Calculated properties

Formula	Symmetry	Theory	Atomic volume [Å³/atom]
copper manganese arsenide	Pnma	DFT (r2SCAN)	15.2
Dy2MgTiO6	R3m	DFT (r2SCAN)	13.0